DFT results

[ωB97M-V//ωB97X-D3(BJ)] gaseous InCp, name: (cyclopentadienyl)indium: change in the cation's energy on relaxing from the neutral's geometry = -0.56 eV
[ωB97M-V//ωB97X-D3(BJ)] gaseous SiH2(NSi2H6), name: (disilylamido)dihydridosilicon: change in the cation's energy on relaxing from the neutral's geometry = -1.22 eV, change in the anion's energy on relaxing from the neutral's geometry = -0.84 eV
[ωB97M-V//ωB97X-D3(BJ)] gaseous n-C3F7OCH3, name: heptafluoropropyl methyl ether: change in the cation's energy on relaxing from the neutral's geometry (the cation is in loosely held pieces) = -1.16 eV
[ωB97M-V//ωB97X-D3(BJ)] gaseous Rh(MeCp)(C2H4), name: (ethylene)(methylcyclopentadienyl)rhodium: change in the cation's energy on relaxing from the neutral's geometry = -0.39 eV, change in the anion's energy on relaxing from the neutral's geometry = -0.35 eV
[ωB97M-V//ωB97X-D3(BJ)] gaseous WSF, name: fluorosulfidotungsten: change in the cation's energy on relaxing from the neutral's geometry = -0.77 eV
[ωB97M-V//ωB97X-D3(BJ)] gaseous InCl2(dmae), name: dichloro(2-dimethylaminoethoxo)indium: change in the cation's energy on relaxing from the neutral's geometry (the cation is rearranged) = -0.85 eV
[ωB97M-V//ωB97X-D3(BJ)] gaseous HfCp, name: (cyclopentadienyl)hafnium (remark: a ground state's spin is unsure; spin-contaminated): change in the cation's energy on relaxing from the neutral's geometry = -0.05 eV
[ωB97M-V//ωB97X-D3(BJ)] gaseous AlMe(NH2), name: amido(methyl)aluminium: change in the cation's energy on relaxing from the neutral's geometry = -0.92 eV, change in the anion's energy on relaxing from the neutral's geometry = -0.26 eV